{"formula": "triclinic MgMnVP₂O₈F₂", "sg": "P-1, No. 2", "case": "neutral O vacancy (Vac_O) (site 4 of 4), supercell of 30 atoms", "xc": "vdW-DF-cx", "net spin moment of the cell [μB]": 12, "largest spin moment on one atom [μB]": 4.152}
{"formula": "HfPt2S3Se3", "sg": "P3m1", "case": "P substituting for S (site 1 of 3), 1 in 12", "xc": "r²SCAN+rVV10", "remark": "doubtful: the moment doesn't fit the electron count, so bands are partly filled on this k-mesh", "net spin moment of the cell [μB]": 0.561, "largest spin moment on one atom [μB]": 0.087}
{"formula": "tetragonal WO₃", "sg": "P4/nmm, No. 129", "case": "Li replacing W (LiW), substituted fraction x = 1/8", "xc": "AM05", "remark": "doubtful: the moment doesn't fit the electron count, so bands are partly filled on this k-mesh", "net spin moment of the cell [μB]": 1.986, "largest spin moment on one atom [μB]": 1.218}
{"formula": "rhombohedral BiFeO₃", "sg": "R3c, No. 161", "case": "Ga replacing Fe (GaFe), substituted fraction x = 1/8", "xc": "N12", "net spin moment of the cell [μB]": 4.997, "largest spin moment on one atom [μB]": 3.606}
{"formula": "orthorhombic Cu₂SiS₃", "sg": "Cmc2₁, No. 36", "case": "Sn replacing Cu (SnCu), substituted fraction x = 1/12", "xc": "r²SCAN+rVV10", "net spin moment of the cell [μB]": 1, "largest spin moment on one atom [μB]": 0.206}
{"formula": "2H-BaNiO3", "sg": "P63/mmc", "case": "Sc substituting for Ni, 1 in 6", "xc": "DFT (PBEsol)", "remark": "doubtful: the moment doesn't fit the electron count, so bands are partly filled on this k-mesh", "net spin moment of the cell [μB]": 0.868, "largest spin moment on one atom [μB]": 0.092}
{"formula": "monoclinic Lu₂Ge₂O₇", "sg": "C2/m, No. 12", "case": "neutral Lu vacancy (VLu), supercell of 33 atoms", "xc": "PBEsol+SOC", "net spin moment of the cell [μB]": 2.98, "largest spin moment on one atom [μB]": 0.419, "largest orbital moment on one atom, in size [μB]": 0.037}
{"formula": "cubic Y₂O₃", "case": "H replacing O (HO), substituted fraction x = 1/24", "xc": "r2SCAN meta-GGA", "net spin moment of the cell [μB]": 1, "largest spin moment on one atom [μB]": 0.057}
{"formula": "tetragonal ordered Sc₀.₅Al₀.₅N", "sg": "P4mm, No. 99", "case": "neutral Al vacancy (VAl) (site 1 of 3), supercell of 48 atoms", "xc": "r2SCAN meta-GGA", "remark": "doubtful: the moment doesn't fit the electron count, so bands are partly filled on this k-mesh", "net spin moment of the cell [μB]": 1.157, "largest spin moment on one atom [μB]": 0.164}
{"formula": "CdGa2O4", "sg": "Ama2", "case": "N substituting for O (site 1 of 3), 1 in 24", "xc": "DFT-LDA", "net spin moment of the cell [μB]": 1, "largest spin moment on one atom [μB]": 0.732}
{"formula": "monoclinic CsBC₄N₄", "sg": "C2/c, No. 15", "case": "neutral B vacancy (VB), supercell of 40 atoms", "xc": "DFT (PBEsol)", "net spin moment of the cell [μB]": 1, "largest spin moment on one atom [μB]": 0.086}
{"formula": "tetragonal Cu₂ZnGeTe₄", "sg": "I-42m, No. 121", "case": "Ta replacing Ge (TaGe), substituted fraction x = 1/4", "xc": "r2SCAN meta-GGA", "remark": "doubtful: the moment doesn't fit the electron count, so bands are partly filled on this k-mesh", "net spin moment of the cell [μB]": 0.704, "largest spin moment on one atom [μB]": 0.523}
{"formula": "gamma-Si3N4", "sg": "Fd-3m", "case": "Rh substituting for Si (4-fold site), 4.17% Rh", "xc": "TASK", "net spin moment of the cell [μB]": 1.023, "largest spin moment on one atom [μB]": 0.627}
{"formula": "monoclinic NbSe₂Br₂", "sg": "C2/m, No. 12", "case": "P replacing Se (PSe) (site 1 of 2), substituted fraction x = 1/20", "xc": "rVV10", "net spin moment of the cell [μB]": 1, "largest spin moment on one atom [μB]": 0.312}
{"formula": "triclinic Rh₂Pd₁₃", "sg": "P-1, No. 2", "case": "Cu replacing Rh (CuRh), substituted fraction x = 1/4", "xc": "r2SCAN meta-GGA", "remark": "doubtful: a missing or small moment may come from starting with too little spin, or none", "net spin moment of the cell [μB]": 0.035, "largest spin moment on one atom [μB]": 0.022}
{"formula": "orthorhombic GdSeO₃Cl", "sg": "Pnma, No. 62", "case": "F replacing O (FO) (2-fold site), substituted fraction x = 1/12", "xc": "DFT (PBEsol)", "remark": "doubtful", "net spin moment of the cell [μB]": 27}
{"formula": "AgGaSe2", "sg": "P-4m2", "case": "neutral Ag-on-Se antisite, 32-atom cell", "xc": "DFT (PBEsol)", "remark": "doubtful", "net spin moment of the cell [μB]": 0.330, "largest spin moment on one atom [μB]": 0.030}
{"formula": "tetragonal In₇FeP₈", "sg": "P-4m2, No. 115", "case": "far configuration", "xc": "OFR2", "remark": "doubtful: the moment doesn't fit the electron count, so bands are partly filled on this k-mesh", "net spin moment of the cell [μB]": 8.92, "largest spin moment on one atom [μB]": 3.355}
{"formula": "trigonal ordered Ga₀.₆₂₅Al₀.₃₇₅Te₀.₁₂₅Se₀.₈₇₅", "sg": "P3m1, No. 156", "case": "Sb replacing Se (SbSe) (site 4 of 7), 3.57% Sb substitution", "xc": "TASK", "remark": "doubtful: the moment doesn't fit the electron count, so bands are partly filled on this k-mesh", "net spin moment of the cell [μB]": 0.778, "largest spin moment on one atom [μB]": 0.119}
{"formula": "monoclinic SiO₂", "sg": "P2₁/c, No. 14", "case": "Ga replacing Si (GaSi) (site 3 of 4), substituted fraction x = 1/16", "xc": "TASK", "net spin moment of the cell [μB]": 1, "largest spin moment on one atom [μB]": 0.362}
{"formula": "monoclinic Ag₂MnF₅", "sg": "C2/c, No. 15", "case": "Mg replacing Ag (MgAg), substituted fraction x = 1/8", "xc": "r2SCAN meta-GGA", "net spin moment of the cell [μB]": 1, "largest spin moment on one atom [μB]": 4.362}
{"formula": "La2Se2HF", "sg": "P-6m2", "case": "neutral La vacancy (next to 3 F), 24-atom cell", "xc": "TASK", "remark": "doubtful: the moment doesn't fit the electron count, so bands are partly filled on this k-mesh", "net spin moment of the cell [μB]": 0.550, "largest spin moment on one atom [μB]": 0.049}
{"formula": "trigonal AgTlSnF₆", "sg": "P312, No. 149", "case": "neutral Tl self-interstitial (Tlᵢ), supercell of 27 atoms", "xc": "mBJ", "net spin moment of the cell [μB]": 1, "largest spin moment on one atom [μB]": 0.132}
{"formula": "cubic Ce₃AlN", "sg": "Pm-3m, No. 221", "case": "Pb replacing Al (PbAl), substituted fraction x = 1/7", "xc": "HSE06 hybrid DFT", "net spin moment of the cell [μB]": 21.87, "largest spin moment on one atom [μB]": 0.987}